## wurtzite GaN (space group P63mc), Cd on Ga's site next to Zn on Ga's site, in its lowest form at each charge
r²SCAN results
remark: the pair may not be bound; not checked against measurements
lowest of the three principal elastic dipole components, charge -2, Fermi level pinned to the VBM (positive = lattice dilation): 11.4 eV
elastic dipole P_mid (intermediate eigenvalue, positive for outward expansion of the crystal), charge -2, EF = VBM: 11.6 eV
highest elastic dipole principal value for the defect with charge -2, Fermi level at the top of the valence band (expansion positive): 16.6 eV

## monoclinic HfO2, Sn–N defect pair (Sn_Hf–N_O), minimum-energy configuration at every charge state
HSE06 results
remark: not checked against measurements
lowest of the three principal elastic dipole components, charge -1, Fermi level pinned to the VBM (positive = lattice dilation): -1.0 eV
elastic dipole P_mid (intermediate eigenvalue, positive for outward expansion of the crystal), charge -1, EF = VBM: 3.6 eV
highest elastic dipole principal value for the defect with charge -1, Fermi level at the top of the valence band (expansion positive): 8.8 eV